DFT results

compound & case & functional & remark & core-level Ru 3d5/2 binding energy (from the Fermi level, calibrated to one measured line) [eV] & core-level Ru 3d5/2 binding-energy shift (relative to the substrate's own line) [eV] \\
\hline
Ru(0001), with a full layer of H in fcc hollows & surface Ru atom (bonded to 4 H and 9 Ru; 0.1 Å above the adsorbate-free surface's top heavy atom) beside adsorbed atomic Br, coverage 0.99 per nm² & PBEsol ΔSCF on r2SCAN+rVV10 geometries & a bond of the surface opens & 279.90 & -0.09 \\